DFT results

near-interface trivalent germanium (two Ge back bonds, one O back bond), HfO2 on Ge(001), 0.4 Å into the Ge from interface 2, the lower (001) face of Ge against HfO2, total charge -1, reaction: Ge-H + H in a bond of the channel → bare Ge + H2
functional: HISS
remark: one path at one site in one model; the bonds that change differ from those named; may include a change elsewhere in the stack; the products have a lower arrangement; not checked against measurements
energy of the final state relative to the neutral dangling bond alone, H2 in the gas and an electron at the conduction edge of Ge: -0.31 eV